- gaseous RhO(OH), name: hydroxooxorhodium: ωB97X-D3(BJ) shortest Rh–O bond length (central atom to ligand) 1.659 Å, largest Rh–O separation between centre and ligand 1.873 Å, O–Rh–O angle 141 °
- gaseous Rh(thd)(CO), name: carbonyl(2,2,6,6-tetramethyl-3,5-heptanedionato)rhodium: ωB97X-D3(BJ) shortest Rh–O bond length (central atom to ligand) 1.978 Å, largest Rh–O separation between centre and ligand 1.989 Å, r(Rh-C) (center to ligand) 1.851 Å, θ_min(C–Rh–O) 90 °, max. bond angle C-Rh-O 177 °, O–Rh–O angle 93 °
- gaseous RhO3⁺, triplet, cation of: rhodium trioxide: ωB97X-D3(BJ) (remark: a ground state's spin is unsure) shortest Rh–O bond length (central atom to ligand) 1.701 Å, largest Rh–O separation between centre and ligand 1.715 Å, θ_min(O–Rh–O) 113 °, maximum O–Rh–O valence angle 123 °